Computed values

HSE06-D3(BJ)//r2SCAN+rVV10 run on otherwise clean Si(001)-2×1, reaction SnH2* → SnH* + H* (decomposition of an adsorbed fragment; the group's H moves to a surface Si atom that is two bonds from its site) bridging the two atoms of one dimer (Si and Si), 2.36 nm² cell (remark: not checked against measurements; the path was followed in a higher electronic state) finished: reaction energy (negative = exothermic) = -0.57 eV
B3LYP-D4/C-PCM with no outer waters run on [Hf(C6H6O7)(H2O)5]2+ cation in aqueous media, dodecahedral, singlet, ligand bound by 1 alcohol OH and 2 carboxyl O, protonated at carboxyl O and coordinated alcohol O; ligand, in any protonation state: citrate finished: shortest Hf–ligand bond distance among the carboxyl O donors = 2.099 Å, Hf–O(ligand carboxyl) bond length (max.) = 2.124 Å, bond length from Hf to the ligand's alcohol OH = 2.264 Å, minimum Hf–O(H2O) bond distance = 2.207 Å, longest Hf–O(aqua) distance = 2.295 Å
ωB97M-V/SMD//B3LYP-D4 run on B(OH)2-OB(OH)2 dissolved in water, bond at the dash intact, prior to any attack finished: B-O Wiberg bond order (bond to the leaving group) = 0.90, partial charge on the central B from IAO population analysis = 1.00 e, q_IAO(leaving O) = -0.74 e, highest occupied MO energy = -11.818 eV, orbital energy of the possibly diffuse LUMO = 0.534 eV
ωB97M-V//ωB97X-D3(BJ) run on dissociative (e, 2e) ionisation of an isolated Mo(allyl) molecule into allyl⁺ and atomic molybdenum (remark: not checked against measurements) finished: 0 K thermochemical limit for the reaction = 9.78 eV